| Compound | Space group | Theory | Remark | Energy of mixing from Zr3GeO8 and Sn3GeO8 in the I-42m structure [meV/atom] |
|---|---|---|---|---|
| ordered ZrSn0.5Ge0.5O4 | I-42m, No. 121 | GGA-PBE | doubtful: the cell and its end members may not have kept one structure | 18.66 |